Task: estimate the r²SCAN+rVV10 result for a capacitor stack at 0 V (film: wurtzite ZnO (0001), both electrodes: W-terminated WN (0001)) (8 cation planes thick, NiAs-type WN strained to fit the film, single domain) (remark: not checked against measurements; an interface reacted; carriers spilled into the film in r2SCAN+rVV10, so barriers and fields reflect a pinned band edge, not the interface).
Answer: out-of-plane electric field in the film (negative if it opposes the polarization) -8.1 MV/cm